At the hybrid DFT (HSE06) level, H interstitial near the amorphous HfO2/amorphous In2O3 interface (5.4 Å deep in the amorphous HfO2 measured from interface #2, number of bonds: 1 to O for charge +1 e, 2 to Hf for charge -1 e) (remark: one site in one model; one charge is only metastable; this method missed its lab check) shows a +1/0 trap level above the valence band edge of amorphous In2O3 of 5.58 eV, a conduction band minimum of amorphous In2O3 minus the (+1/0) charge transition level of -3.55 eV, a +1/0 trap level above the valence band edge of amorphous HfO2 of 5.62 eV, a conduction band minimum of amorphous HfO2 minus the (+1/0) charge transition level of -0.06 eV, a +1/-1 trap level above the valence band edge of amorphous In2O3 of 3.45 eV and a conduction band minimum of amorphous In2O3 minus the (+1/-1) charge transition level of -1.41 eV.